{"compound": "Ni5Cu", "space_group": "P-6m2", "system": "(11-20) surface, 6.1 Å film", "method": "DFT-HSE06", "density of states N(E) averaged over approximately EF ± 0.2 eV [states/eV per atom]": 0.259, "spin polarization near the Fermi level [%]": -6.25, "maximum atom-resolved spin moment [μ_B]": 1.059}
{"compound": "L10 PtNi", "system": "Zn_Ni, 1 in 16", "method": "PBEsol+DMFT", "maximum dynamically screened moment of a d shell in the paramagnetic state [μ_B]": 0.411, "maximum equal-time d-shell moment [μ_B]": 1.070}
{"compound": "Cr₃HfC₂N₂", "space_group": "No. 2", "method": "PBEsol+DMFT", "maximum dynamically screened moment of a d shell in the paramagnetic state [μ_B]": 0.485, "maximum equal-time d-shell moment [μ_B]": 1.958, "QP mass enhancement": 1.557}
{"compound": "TlFr₄Br₅ (110)", "space_group": "No. 79", "system": "16.0 Å film", "method": "DFT-PBEsol", "surface formation energy [J m-2]": 0.14}
{"compound": "AlAg₃Ba₄", "space_group": "No. 25", "method": "PET-OMat-S (machine-learned potential)", "Debye temperature from elastic constants [K]": 130.6}
{"compound": "AlGa₂Pd₂", "system": "film with its surfaces parallel to the (101̄0) planes, about 11 Å thick (on the ordered crystal's own axes), with Zn for the outermost Ga", "method": "DFT-HSE06", "E_vac − EF [eV]": 4.28}
{"compound": "Ir₂V₆Ti₃Zr", "space_group": "No. 160", "method": "DFT-PBEsol", "longitudinal sound velocity vl (polycrystalline) [km/s]": 5.936, "transverse elastic wave velocity in the polycrystal [km/s]": 3.013, "Debye temperature from elastic constants [K]": 408.2}
{"compound": "Pt₂ZrS₂Se₄", "space_group": "No. 8", "system": "atomically thin sheet, 1 layer", "method": "HSE06+D3", "remark": "doubtful", "EA [eV]": 4.52}
{"compound": "Ga₇PAs₆", "space_group": "No. 8", "method": "DFT-r2SCAN", "lattice parameter along the a axis [Å]": 17.36, "unit-cell parameter b [Å]": 3.988, "lattice parameter c [Å]": 9.758}
{"compound": "ScPdGa4", "space_group": "P21/m", "system": "Ge substituting for Ga (5-fold site), 1 in 16", "method": "DFT-PBEsol", "density of states N(E) averaged over approximately EF ± 0.4 eV [states/eV per atom]": 0.326}
{"compound": "ZrIr", "space_group": "Cmcm", "system": "(001) surface, 4.3 Å film", "method": "DFT-PBEsol", "surface formation energy [J m-2]": 1.98}
{"compound": "TiMo8", "space_group": "C2/m", "system": "(100) surface, 6.0 Å film", "method": "DFT-r2SCAN", "E_vac − EF [eV]": 3.96}